formula, space group, case, experimental value, theory, remark, result
wolframite-type magnesium molybdate, -, "(010) facet, thickness t = 11.4 Å", -, WC, -, ionization potential 6.62 eV
Zn3Hg2Se2Te3, Imm2, -, -, MACE-MPA-0 (machine-learned potential), -, formation energy -0.41 eV/atom
Zr4PtGa, P4/mcc, "(101) surface, 6.3 Å film", -, AM05, doubtful: it includes the strain energy of another functional's geometry, surface energy 1.96 J/m2
scheelite-type strontium molybdate(VI), -, -, "C33 = 104.19 GPa (single crystal), C44 = 34.9 GPa (tetragonal, single crystal, 298 K), Poisson's ratio = 0.3, longitudinal speed of sound = 5.079 km/s (Hill average from single-crystal elastic constants, ultrasonic pulse), transverse speed of sound = 2.83 km/s (298 K, Hill average from single-crystal elastic constants, ultrasonic pulse), Debye temperature = 252 K (scheelite, from elastic constants)", GGA-PBEsol, -, elastic constant C33 105.0 GPa; elastic constant C44 34.22 GPa; Poisson's ratio (Hill average) 0.297; longitudinal speed of sound in a polycrystal 4.960 km/s; transverse speed of sound in a polycrystal 2.667 km/s; elastic Debye temperature 364.8 K
La3NiCu3, C2/m, "(001) surface, 14.5 Å film", -, HSE, doubtful: it includes the strain energy of another functional's geometry, surface energy 0.94 J/m2
SrCaY4O8, F-43m, -, -, BLYP, -, electron effective mass 0.44 m_e
As₂In₂Mg, -, "(101̄0)-oriented film, thickness t ≈ 10 Å (ordered-cell indices), Tl substitution at the outermost In sites", -, BEEF-vdW, -, calculated band gap 0.00 eV
orthorhombic In₂O₃Ti, Pnma, "(100) facet, thickness t = 12.0 Å", -, vdW-DF-cx, -, electron affinity 3.10 eV